Calculated properties

BEEF-vdW run on V3Co in Pm-3n, Pd substituting for Co, 1 in 8 finished: substitutional energy = 0.4 eV
DFT-PBEsol run on MgLa2ZrO6 in P21/c finished: isotropic shear modulus μ (Hill approximation) = 74.01 GPa, VRH Young's modulus = 190.1 GPa, isotropic Poisson ratio (VRH) = 0.284, longitudinal sound velocity vl (polycrystalline) = 6.284 km/s, polycrystalline transverse sound velocity = 3.449 km/s